Calculated properties

When surface-bound NO on the (321) facet of molybdenum (supercell area of 1.11 nm²) is calculated with RPBE//rev-vdW-DF2 (remark: the surface itself rearranges), the mean adsorption energy per adsorbate (negative if bound) (11.7 per nm²) is -2.42 eV.